[DD-PBE0 on HSE06 geometries] monoclinic ZrO2, yttrium–silicon defect pair (Y_Zr–Si_Zr), charge 0, spin 1/2, about C1 symmetry, nucleus: Zr with 7 O at 2.03 to 2.28 Å, 4.24 Å from the atom with the most spin (remark: a lower, rearranged state exists; the isotropic part is numerically unsure by about 3 MHz; the isotropic part lacks core polarization): isotropic hyperfine parameter a for zirconium-91 = -26.7 MHz
[r²SCAN on HSE06 geometries] tetragonal ZrSiO4 in I41/amd, No. 141, phosphorus–phosphorus defect pair (P_Si–P_Si), charge +1, spin 1/2, about Cs symmetry, nucleus: Zr with 8 O at 2.18 to 2.37 Å, with the most spin (remark: hardly checked against measurements for such a metal; this charge is never the stable one; much of the isotropic part may be the PAW potential's error; the isotropic part is numerically unsure by about 3 MHz; the orbital term is left out, and may be large; the isotropic part lacks core polarization; in a test radical the isotropic part was over 25% off the all-electron value): isotropic hyperfine parameter a for zirconium-91 = 165 MHz
[r²SCAN on HSE06 geometries] HfZrO4 in Pc, No. 7, yttrium–titanium defect pair (Y_Hf–Ti_Hf), polar orthorhombic phase, Hf and Zr in alternate (001) planes, charge 0, spin 1/2, about C1 symmetry, nucleus: Zr with 7 O at 2.03 to 2.25 Å, 3.18 Å from the atom with the most spin (remark: hardly checked against measurements for such a metal; a lower, rearranged state exists; the isotropic part is numerically unsure by about 3 MHz; the isotropic part lacks core polarization; in a test radical the isotropic part was over 25% off the all-electron value): isotropic hyperfine parameter a for zirconium-91 = 2.48 MHz